Calculations on a (001)-cut slab of NiSi (ca. 14 Å thick, outermost nickel exchanged for palladium) with PBE+rVV10L yield an electron work function of 4.63 eV.
With GGA-PBE, we obtain for the (010) surface of W3GeSi5 in Imm2 (19.5 Å film) an electron work function of 4.89 eV.
With vdW-DF2, we obtain for a sheet of Y2C2IBr (remark: doubtful) an electron work function of 4.66 eV.
Calculations on the Se_I defect in a sheet of Sc2PCl2I (1 out of 4) with GGA-PBEsol (remark: doubtful) yield an electron work function of 4.94 eV.
With DFT-LDA, we obtain for a nanosheet of ScSbSe2Te in R3m (number of layers: 3) (remark: doubtful) an electron work function of 4.03 eV.
With r²SCAN, we obtain for the (11-20) surface of CrNbHfN3 in P3m1 (6.3 Å slab) (remark: doubtful) an electron work function of 3.46 eV.
With DFT-LDA, we obtain for the (11-20) surface of NbZrN2 in P-6m2 (9.2 Å slab) an electron work function of 4.03 eV.
Calculations on the (0001) surface of δ-Al3Pd2 (10.4 Å slab) with r²SCAN yield an electron work function of 4.10 eV.